Computed values

- trigonal Ir2NiSi2 in P-3m1, trigonal, using the RuIr2Si2 cell parameters: PET-OMat-S (machine-learned potential) GH 58.57 GPa, aggregate Young's modulus Y (VRH) 157.9 GPa, elastic stiffness constant C11 265.9 GPa, elastic stiffness constant C12 157.1 GPa, elastic stiffness constant C13 108.1 GPa, elastic stiffness constant C33 279.6 GPa
- PtCoAl in C2/m: EAM (force field) GH 57.44 GPa, aggregate Young's modulus Y (VRH) 156.3 GPa, Poisson's ratio νH in the Hill approximation 0.361, longitudinal acoustic velocity (polycrystalline average) 4.827 km s⁻¹, polycrystalline shear wave velocity 2.253 km s⁻¹, elastic-constant Debye temperature TD 315.3 K
- orthorhombic LaGeNO2 in Pmma, orthorhombic: MACE-MPA-0 (machine-learned potential) GH 105.9 GPa, aggregate Young's modulus Y (VRH) 261.6 GPa, Poisson's ratio νH in the Hill approximation 0.235, longitudinal acoustic velocity (polycrystalline average) 6.541 km s⁻¹, polycrystalline shear wave velocity 3.849 km s⁻¹, elastic-constant Debye temperature TD 555.3 K
- tetragonal Pd4W in I4/m, tetragonal: SevenNet-l3i5 (machine-learned potential) GH 54.92 GPa, aggregate Young's modulus Y (VRH) 151.0 GPa, elastic stiffness constant C11 273.5 GPa, elastic stiffness constant C12 160.6 GPa, elastic stiffness constant C13 176.1 GPa, elastic stiffness constant C33 235.1 GPa
- orthorhombic Ba3SiSe in Imma, orthorhombic: SG4 GH 8.40 GPa, aggregate Young's modulus Y (VRH) 22.75 GPa, Poisson's ratio νH in the Hill approximation 0.354, longitudinal acoustic velocity (polycrystalline average) 2.990 km s⁻¹, polycrystalline shear wave velocity 1.423 km s⁻¹
- Ag2CdSiSe3Te in Cm, at 0.5 GPa: DFT-r2SCAN GH 14.20 GPa, aggregate Young's modulus Y (VRH) 38.95 GPa, Poisson's ratio νH in the Hill approximation 0.371, longitudinal acoustic velocity (polycrystalline average) 3.522 km s⁻¹, polycrystalline shear wave velocity 1.594 km s⁻¹
- monoclinic Cu4PtCo3 in P2/m, monoclinic: PET-OMat-S (machine-learned potential) GH 66.84 GPa, aggregate Young's modulus Y (VRH) 176.6 GPa, Poisson's ratio νH in the Hill approximation 0.321, longitudinal acoustic velocity (polycrystalline average) 4.851 km s⁻¹, polycrystalline shear wave velocity 2.491 km s⁻¹, elastic-constant Debye temperature TD 362.2 K
- trigonal Zn5BeSe2Te4 in P3m1, trigonal: PET-MAD-S 1.6 (machine-learned potential) GH 27.60 GPa, aggregate Young's modulus Y (VRH) 70.35 GPa, elastic stiffness constant C11 89.58 GPa, elastic stiffness constant C12 36.00 GPa, elastic stiffness constant C13 26.94 GPa, elastic stiffness constant C33 109.4 GPa
- Hf2GaAl3 in R-3m: PET-MAD-S 1.6 (machine-learned potential) GH 91.51 GPa, aggregate Young's modulus Y (VRH) 218.5 GPa, elastic stiffness constant C11 246.0 GPa, elastic stiffness constant C12 61.75 GPa, elastic stiffness constant C13 56.49 GPa, elastic stiffness constant C33 230.3 GPa
- Ag5Pt4Ni in Pmmm: EAM (force field) GH 53.39 GPa, aggregate Young's modulus Y (VRH) 146.0 GPa, Poisson's ratio νH in the Hill approximation 0.367, longitudinal acoustic velocity (polycrystalline average) 4.097 km s⁻¹, polycrystalline shear wave velocity 1.877 km s⁻¹, elastic-constant Debye temperature TD 254.8 K
- Pt3Co7 in Amm2: EAM (force field) GH 57.78 GPa, aggregate Young's modulus Y (VRH) 158.1 GPa, Poisson's ratio νH in the Hill approximation 0.368, longitudinal acoustic velocity (polycrystalline average) 4.497 km s⁻¹, polycrystalline shear wave velocity 2.056 km s⁻¹, elastic-constant Debye temperature TD 300.3 K
- orthorhombic GaLaO3 in Imma, orthorhombic: SevenNet-0+D3(BJ) (machine-learned potential) GH 51.31 GPa, aggregate Young's modulus Y (VRH) 139.4 GPa, Poisson's ratio νH in the Hill approximation 0.359, longitudinal acoustic velocity (polycrystalline average) 5.705 km s⁻¹, polycrystalline shear wave velocity 2.678 km s⁻¹, elastic-constant Debye temperature TD 393.0 K
- tetragonal PbAgTeF in P4/nmm, tetragonal: DFT-r2SCAN GH 19.76 GPa, aggregate Young's modulus Y (VRH) 53.09 GPa, elastic stiffness constant C11 92.62 GPa, elastic stiffness constant C12 40.47 GPa, elastic stiffness constant C13 45.03 GPa
- Fe4Pt3Ni in Pmmm: MACE-MPA-0 (machine-learned potential) GH 82.06 GPa, aggregate Young's modulus Y (VRH) 216.4 GPa, Poisson's ratio νH in the Hill approximation 0.319, longitudinal acoustic velocity (polycrystalline average) 4.806 km s⁻¹, polycrystalline shear wave velocity 2.481 km s⁻¹, elastic-constant Debye temperature TD 347.3 K
- rhombohedral RuCo2Si2 in R3m, rhombohedral: PET-OMat-S (machine-learned potential) GH 57.78 GPa, aggregate Young's modulus Y (VRH) 158.5 GPa, elastic stiffness constant C11 356.9 GPa, elastic stiffness constant C12 196.4 GPa, elastic stiffness constant C13 132.6 GPa, elastic stiffness constant C33 259.0 GPa
- tetragonal Ni2Co3 in P4/mmm, tetragonal: MACE-MPA-0 (machine-learned potential) GH 113.5 GPa, aggregate Young's modulus Y (VRH) 290.6 GPa, elastic stiffness constant C11 402.7 GPa, elastic stiffness constant C12 96.83 GPa, elastic stiffness constant C13 163.6 GPa, elastic stiffness constant C33 333.6 GPa